Simulation summary

Calculations on RuOCl2·2H2O in C2/m with r²SCAN+rVV10 yield a max. atomic moment of 0.57 μB and a magnetic energy difference ΔE = E_other − EFM (lowest-energy other order) of -63 meV per magnetic atom.
With rev-vdW-DF2, we obtain for Zr2C (dizirconium carbide) in R-3m a magnetization M of 0.0 μB/atom.